First-principles data

Within revPBE, TiNbCo₄ (#216) (-3% (110) biaxial strain) is found to have an electronic DOS in a window of about ±0.2 eV centered on the Fermi energy of 1.457 states/eV per atom.
Within optB88-vdW, PtPdTe₂S₂ (#6) (+1.6% (001) biaxial strain) is found to have an electronic DOS in a window of about ±0.2 eV centered on the Fermi energy of 0.353 states/eV per atom, an E_strain of 2.842 meV/atom and a mean in-plane normal stress in the tension-positive convention of 1.469 GPa.